- NiVTe4 (P2_1/m): DFT (PBEsol) computed band-gap energy 0.00 eV
- BaSrBi (I4/mmm), (001) plane strained biaxially by +1%: PBE+rVV10L computed band-gap energy 0.00 eV
- WHfS4 (P3m1): rev-vdW-DF2 computed band-gap energy 0.00 eV
- Mo3B (Cmcm): LDA (VWN) computed band-gap energy 0.00 eV
- In2GeSiO7 (Cm), (001) plane strained biaxially by +1.2%: PBE+D3 computed band-gap energy 2.32 eV
- ordered Sc0.5In0.5N (R-3m): r2SCAN meta-GGA computed band-gap energy 2.32 eV
- BaNi2GeAs (C2/m), under uniaxial strain of +2% in the [010] direction, other dimensions fixed: DFT (PBE) computed band-gap energy 0.00 eV
- Mo12Pt2AgAl (P2/m): DFT (PBEsol) computed band-gap energy 0.00 eV
- YIn5N6 (P2/m), lattice fixed to that of YSc5N6: DFT (PBEsol) computed band-gap energy 0.58 eV
- ordered Ba0.75Ca0.25Cl2 (Pm-3m): DFT-LDA computed band-gap energy 4.37 eV
- Hf3Zr3N4 (Cm), +2% uniaxial strain along [001], other dimensions held: DFT (PBEsol) computed band-gap energy 0.00 eV
- ordered Sn0.5Si0.5O2 (I4_1md): DFT (PBEsol) computed band-gap energy 2.60 eV
- Sr2AuGaO4 (P4/mmm): PBE+D4 computed band-gap energy 0.00 eV
- KNaMgF4 (I4mm), (001) plane strained biaxially by -1.2%: HSE06@PBE computed band-gap energy 8.46 eV
- Cs2S (P63/mmc): DFT (PBE) computed band-gap energy 2.11 eV
- ordered Ge0.25Si0.75O2 (P3), (0001) plane strained biaxially by -1%: r2SCAN meta-GGA computed band-gap energy 5.47 eV
- HfW2N3 (P-3m1): vdW-DF-cx computed band-gap energy 0.00 eV
- LaPb2NbO6 (P4/mmm): HSE06 hybrid DFT computed band-gap energy 0.63 eV
- CsSnI2Br perovskite (P4/mmm): DFT (PBEsol) (remark: doubtful: the gap is so narrow that the bands may be crossed or inverted) computed band-gap energy 0.11 eV; vs lab value: CsSnI2Br (phase not stated): optical gap = 1.37 eV (Tauc plot)
- WSe2, two-dimensional structure, +2% in-plane biaxial strain: rSCAN computed band-gap energy 1.41 eV
- RbCl (Pm-3m), (110) plane strained biaxially by -2.4%: DFT (PBEsol) computed band-gap energy 5.01 eV; vs lab value: unstrained RbCl (NaCl type, Fm-3m): band gap = 8.2 eV
- Ge2As2STe4 (R3m), (0001) plane strained biaxially by -1%: HSE06 hybrid DFT computed band-gap energy 0.45 eV
- alpha-PbO2-type ZnF2: revPBE+D3(BJ) computed band-gap energy 3.69 eV; vs lab value: ZnF2 (P42/mnm): band gap = 7.0 eV
- RuIrCo (P3m1), +1% uniaxial strain along [11-20]: DFT (PBEsol) computed band-gap energy 0.00 eV